Calculated properties

According to DFT-LDA, TiNi6Ge6 [P6/mmm] has a net spin moment of 0.01 μB per atom.

At the DFT-LDA level, Pb5SSe2Te2(100) [Imm2] (film 8.8 angstroms in thickness) (remark: doubtful: it includes the strain energy of another functional's geometry) shows a surface energy γ of 0.47 J/m2.

According to PBEsol+DMFT, CoCu(0001) [R-3m] (film 16.4 angstroms in thickness) has a largest lasting magnetic moment of any d shell in the paramagnetic regime of 0.859 μ_B, a largest equal-time local magnetic moment of any d shell of 1.623 μ_B and a mass enhancement factor of 2.228.

At the HSE06 hybrid DFT level, Ba2AgZn3Sb4 [P-4m2] shows a bulk elastic modulus of 49 GPa.

According to r²SCAN+D3(BJ), an aluminum-for-gallium substitution (Al_Ga) in AgCd2GaTe4 [I-42m] (1 out of 4) has a substitution energy of -0.41 eV.

According to HSE06 hybrid DFT, the neutral sulfur vacancy (V_S) (site 4 of 4) in HgZn7S4Te4 [P3m1] (48-atom cell, chemical potentials of the pure elements) (remark: doubtful: it includes the strain energy of another functional's geometry) has a formation energy E_f of 3.76 eV.

At the r²SCAN+D3(BJ) level, a calcium-for-yttrium substitution (Ca_Y) in SrY2O4 (strontium yttrium oxide) [Fd-3m] (1 out of 8) shows a substitution energy of 4.36 eV.

At the r2SCAN meta-GGA level, neutral antisite zinc on the palladium sublattice (Zn_Pd) in Zr2PdZn2 [P4/mbm] (periodic cell with 30 atoms) shows an average outward breathing displacement of the defect's nearest neighbours of 0.005 Å and a maximum host-atom displacement of 0.156 Å.

At the r2SCAN meta-GGA level, neutral hydrogen at an interstitial site (H_i) in CaIrSn3 [I4mm] (periodic cell with 25 atoms) shows a D(E) averaged from about 0.4 eV below to about 0.4 eV above E_F of 0.330 states/eV per atom.

According to rev-vdW-DF2, AuGaS2 [Ibam] has an electron effective mass of 0.23 mₑ.

According to r2SCAN meta-GGA, La3Ag3In(010) [P-1] (film 11.2 angstroms in thickness) has a work function φ of 2.80 eV.

According to vdW-DF-C09, a cadmium-for-gallium substitution (Cd_Ga) (site 2 of 3) in InGa5PAs5 [P2] (1 out of 10) (remark: doubtful) has a net μ_spin per cell of 0.000 μ_B and a largest atomic spin magnetic moment of 0.000 μ_B.

According to HSE06 hybrid DFT, Ca2Pd2Cu(100) [Immm] (film 6.4 angstroms in thickness) has a theoretical bandgap energy of 0.00 eV.

At the HSE03 level, Fe3As(0001) [P6_3/mmc] (film 10.5 angstroms in thickness) shows a work function φ of 4.40 eV.

According to MS-B86bl, Sc6Se5S [C2/m] has a D(E) averaged from about 0.4 eV below to about 0.4 eV above E_F of 0.329 states/eV per atom.

According to r²SCAN+SOC, the neutral arsenic vacancy (V_As) (site 1 of 2) in Y8SiAs4S3 [R-3m] (periodic cell with 32 atoms) has a D(E) averaged from about 0.4 eV below to about 0.4 eV above E_F of 0.286 states/eV per atom.